Q: What does hybrid DFT (HSE06) give for Mg on B's site next to O on N's site in h-BN [P63/mmc] (at the measured lattice, charge +1, spin 1/2, about Cs symmetry, nucleus: B with 3 N at 1.42 to 1.45 Å, 1.42 Å from the atom with the most spin, mean of 2 alike) (remark: in a test radical the isotropic part was over 25% off the all-electron value)?
A: The a_iso(¹¹B) is -11.3 MHz and the ¹¹B anisotropic hyperfine constant b (A∥ = a + 2b) is 2.58 MHz.